DFT results

| formula | system | method | remark | result |
|---|---|---|---|---|
| gas-phase reaction Ba(MeCp)2 → Ba(MeCp) + MeCp | - | a collision-limit estimate on ωB97M(2)//PBE0-D3(BJ) | not checked against measurements | upper-limit estimate of log10(k_∞ / s⁻¹) at T = 200 °C -20.1; upper-limit estimate of log10(k_∞ / s⁻¹) at T = 300 °C -13.1; upper-limit estimate of log10(k_∞ / s⁻¹) at T = 400 °C -8.2 |
| amorphous In-Ga-Zn oxide (In:Ga:Zn = 1:1:4) | mean spectrum of 32 random O atoms, defect-free, 1 eV broadening, energy scale calibrated to ZnO's measured peak | r²SCAN with a full core hole | not checked against measurements; a learned potential made the glass | oxygen K-shell absorption cross-section σ at the spectrum's only peak 0.95 Mb |